Computed values

Task: estimate the r2SCAN+rVV10 result for a neutral In monovacancy (VIn) in rhombohedral In3Se4 [#166] (under In-rich growth conditions, 3a site at x = 0, y = 0, z = 0).
Answer: unrelaxed defect formation energy 0.82 eV

Q: What does DFT-r2SCAN give for a neutral Sc monovacancy (v(Sc)) in tetragonal Sc2VIr5B2 [#127] (scandium-rich environment)?
A: The unrelaxed defect formation energy is 4.13 eV and the net magnetic moment change Δμ is 0.0 μ_B.